Computed values

amorphous InGaZnO4 (cooled at 3 K/ps), In atom (neighbours O at 2.07, 2.10, 2.18, 2.20 and 2.21 Å; nearest metal Zn at 2.98 Å; 4.49 Å from the defect) at an O vacancy (charge +1; the missing O was bonded to 1 In, 1 Ga and 2 Zn; nearest metals Ga at 1.8 Å, Zn at 1.9 Å, In at 2.5 Å, Zn at 2.8 Å and Ga at 3.6 Å) | r2SCAN meta-GGA (remark: not checked against measurements; a learned potential made the glass; it may ionize in a larger cell; this method's Ga and In couplings were 30 to 70% too small in two measured radicals; the isotropic part lacks core polarization; this form is never the stable one in HSE06) | isotropic hyperfine interaction with the indium-115 nucleus 167 MHz | smallest-magnitude eigenvalue of the In-115 hyperfine matrix 164 MHz | ¹¹⁵In hyperfine coupling tensor principal component (intermediate in magnitude) 165 MHz | largest-magnitude principal value of the ¹¹⁵In hyperfine tensor 173 MHz